Calculated properties

According to HSE06, As2Bi2Cs5In2Rb (space group C2, no. 5) has a calculated E_gap of 0.90 eV.